DFT results

Q: What does PBEsol give for P substituting for S (site 2 of 3) in BeY3CrS7 [P63] (1 in 14) (remark: not the ground state; doubtful: the moment doesn't fit the electron count, so bands are partly filled on this k-mesh)?
A: The calculated occupied-unoccupied gap is 0.000 eV.

Task: estimate the PBEsol result for AlGa₃In₂As₆ [P4̄m2, tetragonal].
Answer: calculated occupied-unoccupied gap 0.176 eV and calculated widest gap in the density of states around E_F 0.276 eV

Task: estimate the GFN1-xTB (tight binding) result for Ge-site In (InGe) (site 4 of 5) in Ge₅C [P3̄m1, trigonal] (1 in 40).
Answer: calculated occupied-unoccupied gap 0.000 eV

Task: estimate the optPBE-vdW result for a neutral Si vacancy (site 11 of 11) in Sn2GeSi11 [Cm] (42-atom cell) (remark: doubtful: the moment doesn't fit the electron count, so bands are partly filled on this k-mesh).
Answer: calculated occupied-unoccupied gap 0.000 eV